formula & symmetry & functional & remark & ΔH$_f$ [eV per atom] \\
\hline
LaB$_2$C$_2$ & P4/mbm & PET-OMat-S (machine-learned potential) & - & -0.49 \\
YGeS & P4/nmm & rMS-RPBEl & doubtful: it includes the strain energy of another functional's geometry & -1.36 \\
YPtAl & Pnma & GGA-PBEsol & - & -1.16 \\
Sc2Ag2Cr3WO16 & P-4m2 & r²SCAN & - & -2.05 \\